Simulation summary

Crystal; Space group; Method; Result
CuPt-ordered In0.5Ga0.5As; R3m; r2SCAN+rVV10; "density of states effective mass for electrons 0.028 m_e; electron effective density of states (Nc) at room temperature 1.2e+17 cm⁻³; gap to the next-higher conduction band 1.20 eV; hole mass 0.34 m_e; hole density-of-states effective mass 0.88 m_e; valence band effective density of states Nv at room temperature 2.1e+19 cm⁻³"
cubic RbK2As; Fm-3m; r2SCAN+rVV10; "density of states effective mass for electrons 0.17 m_e; electron effective density of states (Nc) at room temperature 1.8e+18 cm⁻³; gap to the next-higher conduction band 1.55 eV; hole mass 1.7 m_e; hole density-of-states effective mass 12 m_e; valence band effective density of states Nv at room temperature 1e+21 cm⁻³"
monoclinic Cs3LaAc2O6; C2/m; DFT-r2SCAN; "density of states effective mass for electrons 1.2 m_e; electron effective density of states (Nc) at room temperature 3.4e+19 cm⁻³; gap to the next-higher conduction band 0.78 eV; hole mass 1.2 m_e; hole density-of-states effective mass 3.9 m_e; valence band effective density of states Nv at room temperature 1.9e+20 cm⁻³"
triclinic C20H26Cl4F2N8P4; P-1; r2SCAN+rVV10; "density of states effective mass for electrons 8.6 m_e; electron effective density of states (Nc) at room temperature 6.4e+20 cm⁻³; gap to the next-higher conduction band 0.01 eV; hole mass 11 m_e; hole density-of-states effective mass 8.5 m_e; valence band effective density of states Nv at room temperature 6.2e+20 cm⁻³"
monoclinic Tl2F3; C2/m; DFT-r2SCAN; "density of states effective mass for electrons 0.88 m_e; electron effective density of states (Nc) at room temperature 2.1e+19 cm⁻³; gap to the next-higher conduction band 3.26 eV; hole mass 3.3 m_e; hole density-of-states effective mass 5.5 m_e; valence band effective density of states Nv at room temperature 3.2e+20 cm⁻³"
monoclinic C10H9Br4N3Pt; P21/m; r2SCAN+rVV10; "density of states effective mass for electrons 2.5 m_e; electron effective density of states (Nc) at room temperature 9.8e+19 cm⁻³; gap to the next-higher conduction band 0.00 eV; hole mass 2.2 m_e; hole density-of-states effective mass 5.3 m_e; valence band effective density of states Nv at room temperature 3.1e+20 cm⁻³"
trigonal PbNiMo2O8; P-3m1; r2SCAN+U; "density of states effective mass for electrons 3.3 m_e; electron effective density of states (Nc) at room temperature 1.5e+20 cm⁻³; separation between the lowest conduction band and the next one of the same spin 0.00 eV; energy offset to the CBM of the other spin channel 0.05 eV; hole mass 4.9 m_e; hole density-of-states effective mass 2.7 m_e"
Rb2MgPu2Se6; C2/m; r2SCAN+rVV10; "density of states effective mass for electrons 12 m_e; electron effective density of states (Nc) at room temperature 1.1e+21 cm⁻³; separation between the lowest conduction band and the next one of the same spin 0.00 eV; energy offset to the CBM of the other spin channel 1.39 eV; hole mass 3.0 m_e; hole density-of-states effective mass 2.3 m_e"
monoclinic CaFe2Si4O12; C2; r2SCAN+U; "density of states effective mass for electrons 24 m_e; electron effective density of states (Nc) at room temperature 3e+21 cm⁻³; separation between the lowest conduction band and the next one of the same spin 0.01 eV; hole mass 5.3 m_e; hole density-of-states effective mass 5.6 m_e; valence band effective density of states Nv at room temperature 3.4e+20 cm⁻³"
triclinic LiFe3O4; P-1; r2SCAN+U; "density of states effective mass for electrons 6.7 m_e; electron effective density of states (Nc) at room temperature 4.4e+20 cm⁻³; separation between the lowest conduction band and the next one of the same spin 0.10 eV; hole mass 4.3 m_e; hole density-of-states effective mass 11 m_e; valence band effective density of states Nv at room temperature 9.7e+20 cm⁻³"
NaBa4B10O18BrF2; P21/c; DFT-r2SCAN; "density of states effective mass for electrons 0.80 m_e; electron effective density of states (Nc) at room temperature 1.8e+19 cm⁻³; gap to the next-higher conduction band 0.25 eV; hole mass 11 m_e; hole density-of-states effective mass 6.9 m_e; valence band effective density of states Nv at room temperature 4.6e+20 cm⁻³"
monoclinic C16H14CdN6; P21/c; r2SCAN+rVV10; "density of states effective mass for electrons 9.5 m_e; electron effective density of states (Nc) at room temperature 7.3e+20 cm⁻³; gap to the next-higher conduction band 0.00 eV; hole mass 11 m_e; hole density-of-states effective mass 12 m_e; valence band effective density of states Nv at room temperature 1e+21 cm⁻³"
monoclinic Sr2NpHfO6; C2/m; DFT-r2SCAN; "density of states effective mass for electrons 33 m_e; electron effective density of states (Nc) at room temperature 4.9e+21 cm⁻³; separation between the lowest conduction band and the next one of the same spin 0.17 eV; hole mass 20 m_e; hole density-of-states effective mass 20 m_e; valence band effective density of states Nv at room temperature 2.2e+21 cm⁻³"
monoclinic NiPdAlF6; C2/c; r2SCAN+U; "density of states effective mass for electrons 14 m_e; electron effective density of states (Nc) at room temperature 1.3e+21 cm⁻³; separation between the lowest conduction band and the next one of the same spin 0.00 eV; hole density-of-states effective mass 32 m_e; valence band effective density of states Nv at room temperature 4.4e+21 cm⁻³; E(VB) − E(VB−1) in the spin channel of the valence-band maximum 0.00 eV"
Ba3CaTiWO9; P63mc; DFT-r2SCAN; "density of states effective mass for electrons 2.5 m_e; electron effective density of states (Nc) at room temperature 1e+20 cm⁻³; gap to the next-higher conduction band 0.00 eV; hole mass 3.1 m_e; hole density-of-states effective mass 2.9 m_e; valence band effective density of states Nv at room temperature 1.3e+20 cm⁻³"
cubic scandium oxide; -; DFT-r2SCAN; "density of states effective mass for electrons 1.1 m_e; electron effective density of states (Nc) at room temperature 3.1e+19 cm⁻³; gap to the next-higher conduction band 0.44 eV; hole mass 3.5 m_e; hole density-of-states effective mass 11 m_e; valence band effective density of states Nv at room temperature 8.9e+20 cm⁻³"
monoclinic BiCm3O3; C2/m; DFT-r2SCAN; "density of states effective mass for electrons 0.27 m_e; electron effective density of states (Nc) at room temperature 3.4e+18 cm⁻³; separation between the lowest conduction band and the next one of the same spin 0.22 eV; hole mass 0.33 m_e; hole density-of-states effective mass 1.9 m_e; valence band effective density of states Nv at room temperature 6.5e+19 cm⁻³"
tetragonal Zn2AsBr; I-42d; r2SCAN+rVV10; "density of states effective mass for electrons 0.14 m_e; electron effective density of states (Nc) at room temperature 1.4e+18 cm⁻³; gap to the next-higher conduction band 1.24 eV; hole mass 0.77 m_e; hole density-of-states effective mass 2.7 m_e; valence band effective density of states Nv at room temperature 1.1e+20 cm⁻³"
tetragonal Tl4PbSe3; P4/ncc; r2SCAN+rVV10; "density of states effective mass for electrons 0.20 m_e; electron effective density of states (Nc) at room temperature 2.3e+18 cm⁻³; gap to the next-higher conduction band 0.45 eV; hole mass 0.26 m_e; hole density-of-states effective mass 0.28 m_e; valence band effective density of states Nv at room temperature 3.8e+18 cm⁻³"
Li2PbThBr8; P-1; r2SCAN+rVV10; "density of states effective mass for electrons 6.3 m_e; electron effective density of states (Nc) at room temperature 4e+20 cm⁻³; gap to the next-higher conduction band 0.05 eV; hole mass 2.0 m_e; hole density-of-states effective mass 2.3 m_e; valence band effective density of states Nv at room temperature 8.5e+19 cm⁻³"
tetragonal Ba3Gd2O5Br2; I4/mmm; DFT-r2SCAN; "density of states effective mass for electrons 0.78 m_e; electron effective density of states (Nc) at room temperature 1.7e+19 cm⁻³; separation between the lowest conduction band and the next one of the same spin 0.18 eV; hole mass 1.7 m_e; hole density-of-states effective mass 6.5 m_e; valence band effective density of states Nv at room temperature 4.2e+20 cm⁻³"
monoclinic Ba2ScV3O11; P21/c; DFT-r2SCAN; "density of states effective mass for electrons 9.2 m_e; electron effective density of states (Nc) at room temperature 7e+20 cm⁻³; gap to the next-higher conduction band 0.00 eV; hole mass 8.0 m_e; hole density-of-states effective mass 10 m_e; valence band effective density of states Nv at room temperature 8.3e+20 cm⁻³"
rhombohedral NaDyIn2Cl6; R3; r2SCAN+rVV10; "density of states effective mass for electrons 0.90 m_e; electron effective density of states (Nc) at room temperature 2.1e+19 cm⁻³; gap to the next-higher conduction band 0.34 eV; hole mass 2.4 m_e; hole density-of-states effective mass 7.9 m_e; valence band effective density of states Nv at room temperature 5.6e+20 cm⁻³"
monoclinic Na2CaThSe4; P2/m; r2SCAN+rVV10; "density of states effective mass for electrons 1.0 m_e; electron effective density of states (Nc) at room temperature 2.5e+19 cm⁻³; gap to the next-higher conduction band 0.86 eV; hole mass 1.7 m_e; hole density-of-states effective mass 4.2 m_e; valence band effective density of states Nv at room temperature 2.1e+20 cm⁻³"
monoclinic K3Fe2(PO4)3; C2/c; r2SCAN+U; "density of states effective mass for electrons 23 m_e; electron effective density of states (Nc) at room temperature 2.7e+21 cm⁻³; separation between the lowest conduction band and the next one of the same spin 0.00 eV; hole mass 40 m_e; hole density-of-states effective mass 16 m_e; valence band effective density of states Nv at room temperature 1.6e+21 cm⁻³"
C15H11BF2N2; C2/c; r2SCAN+rVV10; "density of states effective mass for electrons 6.2 m_e; electron effective density of states (Nc) at room temperature 3.9e+20 cm⁻³; gap to the next-higher conduction band 0.01 eV; hole mass 13 m_e; hole density-of-states effective mass 13 m_e; valence band effective density of states Nv at room temperature 1.1e+21 cm⁻³"
CaZrSi6O15·2H2O; C2/m; DFT-r2SCAN; "density of states effective mass for electrons 2.1 m_e; electron effective density of states (Nc) at room temperature 7.4e+19 cm⁻³; gap to the next-higher conduction band 0.07 eV; hole mass 8.2 m_e; hole density-of-states effective mass 9.7 m_e; valence band effective density of states Nv at room temperature 7.6e+20 cm⁻³"
NaZr2(AsO4)3; R-3c; DFT-r2SCAN; "density of states effective mass for electrons 2.9 m_e; electron effective density of states (Nc) at room temperature 1.2e+20 cm⁻³; gap to the next-higher conduction band 0.31 eV; hole mass 2.4 m_e; hole density-of-states effective mass 2.7 m_e; valence band effective density of states Nv at room temperature 1.1e+20 cm⁻³"
monoclinic Sr5Si2N6; C2/c; DFT-r2SCAN; "density of states effective mass for electrons 0.44 m_e; electron effective density of states (Nc) at room temperature 7.2e+18 cm⁻³; gap to the next-higher conduction band 0.57 eV; hole mass 1.4 m_e; hole density-of-states effective mass 1.9 m_e; valence band effective density of states Nv at room temperature 6.7e+19 cm⁻³"
monoclinic Rb3PaU2As6; C2/m; r2SCAN+rVV10; "density of states effective mass for electrons 20 m_e; electron effective density of states (Nc) at room temperature 2.3e+21 cm⁻³; separation between the lowest conduction band and the next one of the same spin 0.00 eV; hole mass 2.4 m_e; hole density-of-states effective mass 7.4 m_e; valence band effective density of states Nv at room temperature 5.1e+20 cm⁻³"
CaMg2OsH8; P-3m1; DFT-r2SCAN; "density of states effective mass for electrons 1.7 m_e; electron effective density of states (Nc) at room temperature 5.6e+19 cm⁻³; gap to the next-higher conduction band 0.96 eV; hole mass 1.4 m_e; hole density-of-states effective mass 3.0 m_e; valence band effective density of states Nv at room temperature 1.3e+20 cm⁻³"
orthorhombic Na5CaBr7; Cmcm; r2SCAN+rVV10; "density of states effective mass for electrons 2.1 m_e; electron effective density of states (Nc) at room temperature 7.6e+19 cm⁻³; gap to the next-higher conduction band 0.00 eV; hole mass 2.5 m_e; hole density-of-states effective mass 2.4 m_e; valence band effective density of states Nv at room temperature 9.2e+19 cm⁻³"